Computed values

With HSE06 on r2SCAN geometries, we obtain for an In atom (bonded to 6 O; 3.39 Å from the defect) at interstitial H (charge -1; as H on metal; nearest metals Ga at 1.7 Å, In at 1.9 Å, Zn at 2.7 Å, In at 3.1 Å and Zn at 3.2 Å) in amorphous In-Ga-Zn-O (In:Ga:Zn = 1:1:2) (remark: such values missed their lab check, which had only other elements; a learned potential made the glass; usually not the lowest form at this charge; the sign means little, as η is near 1) a quadrupole coupling C_Q of ¹¹⁵In of -267 MHz. Calculations on an In atom (bonded to 6 O at 2.04 to 2.36 Å) in amorphous InGaZnO4 (cooled at 270 K/ps) (defect-free, quenched sample 5) with LAK on r2SCAN geometries (remark: such values missed their lab check, which had only other elements; a learned potential made the glass) yield a quadrupole coupling C_Q of ¹¹⁵In of -146 MHz. With HSE06 on r2SCAN geometries, we obtain for an In atom (with a share of the trapped electrons; neighbours O at 2.11, 2.24, 2.24 and 2.27 Å; nearest metal In at 2.87 Å; 3.12 Å from the defect) at interstitial H (charge -1; as a hydroxyl; nearest metals In at 2.6 Å, In at 2.7 Å, In at 3.0 Å, In at 3.1 Å and In at 3.2 Å) in In2O3 in the amorphous phase (remark: such values missed their lab check, which had only other elements; a learned potential made the glass; it may ionize in a larger cell; metals trap two of the electrons, and in HSE06 such forms are almost never as stable as charge +1; includes a lasting rearrangement of the glass) a quadrupole coupling C_Q of ¹¹⁵In of 311 MHz and a field-gradient asymmetry η of 0.65. With LAK on r2SCAN geometries, we obtain for an In atom (bonded to 5 O; 3.72 Å from the defect) at an O vacancy holding one H (charge +1; as H on metal; the missing O was bonded to 2 Ga and 1 Zn; nearest metals Ga at 1.8 Å, Zn at 1.9 Å, Ga at 2.6 Å, Ga at 2.7 Å and Ga at 3.7 Å) in amorphous In-Ga-Zn-O (In:Ga:Zn = 2:1:1) (remark: such values missed their lab check, which had only other elements; a learned potential made the glass) a quadrupole coupling C_Q of ¹¹⁵In of 120 MHz. With DFT (r2SCAN), we obtain for an In atom (bonded to 5 O; 3.71 Å from the defect) at an O vacancy holding one H (charge +1; as H on metal; the missing O was bonded to 4 In; nearest metals In at 2.1 Å, In at 2.1 Å, In at 2.4 Å, In at 2.5 Å and In at 3.6 Å) in amorphous In-Zn oxide (In:Zn = 1:1) (remark: such values missed their lab check, which had only other elements; a learned potential made the glass) a quadrupole coupling C_Q of ¹¹⁵In of 358 MHz and a field-gradient asymmetry η of 0.08. With LAK on r2SCAN geometries, we obtain for an In atom (bonded to 5 O; 3.03 Å from the defect) at interstitial H (charge +1; as a hydroxyl; nearest metals Zn at 2.5 Å, In at 2.7 Å, In at 2.7 Å, In at 2.7 Å and Zn at 2.9 Å) in amorphous In-Ga-Zn oxide (In:Ga:Zn = 2:1:3) (remark: such values missed their lab check, which had only other elements; a learned potential made the glass; includes a lasting rearrangement of the glass) a quadrupole coupling C_Q of ¹¹⁵In of 227 MHz. With LAK on r2SCAN geometries, we obtain for an In atom (bonded to 5 O; to 6 O without the defect; 2.65 Å from the defect) at interstitial H (charge -1; as a hydroxyl; nearest metals In at 2.7 Å, In at 2.7 Å, In at 2.7 Å, Ga at 2.8 Å and In at 3.2 Å) in a-InGaO (In:Ga = 3:1) (remark: such values missed their lab check, which had only other elements; a learned potential made the glass; metals trap two of the electrons, and in HSE06 such forms are almost never as stable as charge +1; includes a lasting rearrangement of the glass) a quadrupole coupling C_Q of ¹¹⁵In of -117 MHz. With HSE06 on r2SCAN geometries, we obtain for an In atom (neighbours O at 2.15, 2.17, 2.18, 2.18, 2.22 and 2.22 Å; nearest metal In at 3.14 Å; 2.91 Å from the defect) at interstitial H (charge +1; as a hydroxyl; nearest metals In at 2.5 Å, In at 2.6 Å, In at 2.8 Å, In at 2.9 Å and In at 2.9 Å) in amorphous In-Ga-Zn-O (In:Ga:Zn = 10:1:1) (remark: such values missed their lab check, which had only other elements; a learned potential made the glass; the structure isn't a minimum in HSE06; includes a lasting rearrangement of the glass; the sign means little, as η is near 1) a quadrupole coupling C_Q of ¹¹⁵In of 85 MHz and a field-gradient asymmetry η of 0.96. Calculations on an In atom (bonded to 6 O; 3.89 Å from the defect) at an O vacancy holding two H (charge 0; as two H on metals; the missing O was bonded to 2 In and 1 Zn; nearest metals In at 2.1 Å, In at 2.1 Å, Zn at 2.2 Å, In at 3.2 Å and Zn at 3.2 Å) in amorphous In-Ga-Zn-O (In:Ga:Zn = 5:1:3) with DFT (r2SCAN) (remark: such values missed their lab check, which had only other elements; a learned potential made the glass) yield a quadrupole coupling C_Q of ¹¹⁵In of 161 MHz and a field-gradient asymmetry η of 0.54. With LAK on r2SCAN geometries, we obtain for an In atom (bonded to 6 O at 2.07 to 2.37 Å) in a-InZnO (In:Zn = 5:1) (defect-free, quenched sample 2) (remark: such values missed their lab check, which had only other elements; a learned potential made the glass) a quadrupole coupling C_Q of ¹¹⁵In of -162 MHz. With r2SCAN with semicore states, we obtain for an In atom (bonded to 6 O at 2.10 to 2.36 Å) in a-InZnO (In:Zn = 2:1) (defect-free, quenched sample 2) (remark: such values missed their lab check, which had only other elements; a learned potential made the glass) a quadrupole coupling C_Q of ¹¹⁵In of 234 MHz. With DFT (r2SCAN), we obtain for an In atom (bonded to 4 O at 2.04 to 2.10 Å) in amorphous In-Ga-Zn-O (In:Ga:Zn = 4:2:3) (defect-free, quenched sample 6) (remark: such values missed their lab check, which had only other elements; a learned potential made the glass) a quadrupole coupling C_Q of ¹¹⁵In of 171 MHz and a field-gradient asymmetry η of 0.40. With DFT (r2SCAN), we obtain for an In atom (with a share of the trapped electrons; neighbours O at 2.08, 2.20 and 2.32 Å; nearest metal In at 3.14 Å; 1.65 Å from the defect) at an O vacancy (charge 0; the missing O was bonded to 2 In and 1 Ga; nearest metals In at 1.7 Å, In at 1.8 Å, Ga at 2.4 Å, In at 3.0 Å and Ga at 3.4 Å) in amorphous In-Ga-Zn-O (In:Ga:Zn = 3:2:1) (remark: such values missed their lab check, which had only other elements; a learned potential made the glass) a quadrupole coupling C_Q of ¹¹⁵In of -334 MHz and a field-gradient asymmetry η of 0.89. With LAK on r2SCAN geometries, we obtain for an In atom (neighbours O at 2.14, 2.18, 2.18, 2.24 and 2.36 Å; H at 1.89 Å; nearest metal Zn at 3.14 Å; 1.89 Å from the defect) at interstitial H (charge -1; as H on metal; nearest metals In at 1.9 Å, Zn at 2.0 Å, In at 2.0 Å, Ga at 3.2 Å and In at 3.5 Å) in amorphous In-Ga-Zn-O (In:Ga:Zn = 4:1:1) (remark: such values missed their lab check, which had only other elements; a learned potential made the glass; usually not the lowest form at this charge) a quadrupole coupling C_Q of ¹¹⁵In of -183 MHz and a field-gradient asymmetry η of 0.85. With DFT (r2SCAN), we obtain for an In atom (bonded to 5 O; 3.26 Å from the defect) at an O vacancy (charge +2; the missing O was bonded to 3 In; nearest metals In at 2.5 Å, In at 2.5 Å, In at 2.5 Å, In at 3.3 Å and Zn at 3.4 Å) in amorphous In-Ga-Zn-O (In:Ga:Zn = 2:1:2) (remark: such values missed their lab check, which had only other elements; a learned potential made the glass; includes a lasting rearrangement of the glass) a quadrupole coupling C_Q of ¹¹⁵In of 255 MHz and a field-gradient asymmetry η of 0.22. With DFT (r2SCAN), we obtain for an In atom (bonded to 6 O; to 5 O without the defect; 3.35 Å from the defect) at an O vacancy holding one H (charge +1; as H on metal; the missing O was bonded to 2 In and 1 Zn; nearest metals In at 1.8 Å, Zn at 1.9 Å, In at 2.1 Å, In at 3.3 Å and Zn at 3.4 Å) in amorphous In-Ga-Zn-O (In:Ga:Zn = 3:1:1) (remark: such values missed their lab check, which had only other elements; a learned potential made the glass; includes a lasting rearrangement of the glass; the sign means little, as η is near 1) a quadrupole coupling C_Q of ¹¹⁵In of 183 MHz and a field-gradient asymmetry η of 0.97.